Calculated properties

We ran r2SCAN on HgBe4STe4 (space group R3m, #160) (remark: doubtful) and found that its mean electron effective mass is 0.52 m_e.